Crystal & System & Functional & Remark & Maximum restoring force on the departing fragment [eV/Å] & Upward displacement of the departing fragment at the peak retarding force [Å] \\
\hline
initially bare amorphous HfO2, with O replaced by 2 Cl at 7.5 per nm² & recoil ejection of HfCl3 from the surface, single trajectory, 4.456 eV kick to the whole HfCl3 group along the outward normal (3 Hf-Cl surface bonds, Hf 1.39 Å below the topmost atom), 1.19 nm² cell at 0 K, fragment taken as the kicked atoms with the ligands they carried, less any lost on the way & r²SCAN molecular dynamics & a learned potential made the glass & 1.31 & 0.69 \\